First-principles data

According to r2SCAN-D4/SMD//B3LYP-D4, H3PO4-mediated Ge–O bond scission in the GeO2 model cluster Ge(OGeH3)2(OH)-OGeH3 in water (microsolvated by 3 extra waters, 1 mol/L etchant, associative route) (remark: this method missed its lab check) has a reactant-complex free energy at 25 °C, referenced to the free reactants of -5.2 kJ mol⁻¹, a Gibbs free energy change at 25 °C from the separated reactants to transition state 1 (Ge-O bond-forming step) of 17.8 kJ mol⁻¹, a G_rel of the 1st intermediate (adduct, T = 25 °C, referenced to separated reactants) of 8.9 kJ mol⁻¹, a G(TS2, 2 H transfers) − G(separated reactants) at 25 °C of 22.0 kJ mol⁻¹, a Gibbs energy ΔG of the 2nd intermediate (addition complex) relative to the infinitely separated reactants at 25 °C of 11.0 kJ mol⁻¹ and a relative Gibbs energy of TS3 (Ge-O scission, 25 °C, separated reactants = 0) of 27.5 kJ mol⁻¹.